{"compound": "PdPtGe", "space_group": "P63mc, hexagonal", "method": "MACE-MPA-0 (machine-learned potential)", "lowest optical phonon at the zone centre (negative if imaginary) [cm⁻¹]": 74.05}
{"compound": "Ti4AlC2Te", "space_group": "P-6m2", "method": "AM05", "remark": "doubtful: it includes the strain energy of another functional's geometry", "formation energy [eV/atom]": -0.74}
{"compound": "CdAl7", "space_group": "Fm-3m, cubic", "method": "MACE-MPA-0 (machine-learned potential)", "shear modulus (Hill average) [GPa]": 23.54, "Young's modulus (Hill average) [GPa]": 64.29, "elastic constant C11 [GPa]": 113.5, "elastic constant C12 [GPa]": 62.50, "elastic constant C44 [GPa]": 22.34, "Poisson's ratio (Hill average)": 0.365}
{"compound": "ordered Mg0.25Cd0.75O", "space_group": "Pmmm, orthorhombic", "system": "+3% biaxial strain in the (001) plane, other dimensions held", "method": "HSE12s", "theoretical smallest direct gap [eV]": 1.502}
{"compound": "Y4LaIn3O12", "space_group": "P-1, triclinic", "method": "DFT-PBEsol", "theoretical band gap [eV]": 2.72}
{"compound": "Cd2HgZnS4", "space_group": "Cm", "method": "SevenNet-0 (machine-learned potential)", "transverse speed of sound in a polycrystal [km/s]": 1.819, "elastic Debye temperature [K]": 208.8}
{"compound": "CdSn2S3", "space_group": "I4/mmm, tetragonal", "system": "I4mm order", "method": "DFT (LDA)", "density of states within about 0.4 eV of the Fermi level [states/eV per atom]": 0.088}
{"compound": "V2MoS4Se2", "space_group": "P-6m2, hexagonal", "method": "DFT-HSE06", "theoretical band gap [eV]": 0.00}
{"compound": "Pt7In", "space_group": "Fm-3m, cubic", "method": "DFT-r2SCAN", "bulk modulus [GPa]": 246}
{"compound": "MgCdHg2Se4", "space_group": "R3m, rhombohedral", "system": "R3m order with 10% unlike pairs", "method": "DFT (LDA)", "remark": "doubtful: it includes the strain energy of another functional's geometry", "energy relative to the R3m order with 20% unlike pairs [meV/atom]": -1.550}
{"compound": "Ir4CoAl5", "space_group": "P4/mmm, tetragonal", "method": "DFT-PBEsol", "volume [Å³/atom]": 13.0}
{"compound": "I2Br", "space_group": "C2, monoclinic", "system": "-0.5% uniaxial strain along [100]", "method": "GW (G₀W₀@HSE06)", "remark": "doubtful: the step to a band edge, which was taken from another method's bands, may not hold here", "theoretical smallest direct gap [eV]": 3.196}